First-principles data

* chalcopyrite CuAlSe2(110) (I-42d), thickness t = 10.0 Å: r²SCAN0 ionisation energy 6.7 eV
* Fe2Si (P-3m1), (10-10) surface, 13.6 Å film: GGA-PBE mean nearest-neighbor separation 2.373 Å, film thickness t from the outermost nuclear positions 12.54 Å, closest atom–atom distance 2.345 Å
* SnPt3S2Se6 (P2/m), sheet, 1 layer: PBE+D3(BJ) ΔE_f -0.3 eV/atom
* Pb3Sn2SeTe4(100) (I4mm), thickness t = 6.7 Å: GGA-PBEsol ionisation energy 4.3 eV
* mohite (Cu2SnS3), (010) face, thickness t = 17.2 Å: GGA-PBEsol conduction band minimum below the vacuum level 4.9 eV
* SnSi2CGe2 (P3m1), bismuth substituting for germanium (3-fold site), -2% biaxial strain in the (0001) plane (indexed on the ordered cell), 1 in 8: GGA-PBEsol (remark: doubtful) net spin magnetic moment per cell 0.268 μ_B, maximum local spin moment 0.007 μ_B
* Ga2AlAs2Sb (Pmn2_1): GGA-PBEsol hole effective mass (harmonic mean over directions) 0.095 mₑ, isotropic shear modulus μ (Hill approximation) 37.30 GPa, Hill-averaged Young's modulus 93.23 GPa, ν_H 0.250, hardness (Vickers, empirical estimate) 5.632 GPa
* Ga2AlAs3 (P1), neutral aluminum vacancy (site 1 of 2), 24-site supercell, all Δμ = 0 relative to the elemental phases: LDA (remark: doubtful: it includes the strain energy of another functional's geometry) ΔE_f 3.9 eV